## Ga$_{2}$V$_{2}$O$_{7}$ (C2/c, no. 15), T = 600 K
r2SCAN+U results
frequency below which heat is carried (50%): 68 cm-1
frequency below which heat is carried (90%): 381 cm-1

## NaCaIrH$_{6}$ (F-43m, no. 216)
DFT-r2SCAN results
static dielectric constant: 8.2